r²SCAN run on tetragonal Ni3Sb [#139] finished: largest atomic magnetic moment = 0.18 μ_B, μ_0M_s = 0.00 T, magnitude of the spin polarisation of the Fermi-level density of states = 5 %
r²SCAN run on Cr2B2P [C2/m] finished: largest atomic magnetic moment = 1.08 μ_B, μ_0M_s = 0.00 T, magnitude of the spin polarisation of the Fermi-level density of states = 0.00 %, energy advantage of parallel spin alignment over the best alternative arrangement = -10 meV per magnetic atom